Task: estimate the PBE result for CuAuSn (I4/mmm, No. 139) ((110) plane strained biaxially by -3%).
Answer: ε<sub>zz</sub> (z normal to the (110) plane) 4.395 %

Q: What does r2SCAN give for Al<sub>5</sub>P<sub>3</sub>As<sub>2</sub> (I-4m2, No. 119) ((110) plane strained biaxially by -0.75%)?
A: The ε<sub>zz</sub> (z normal to the (110) plane) is 0.717 %.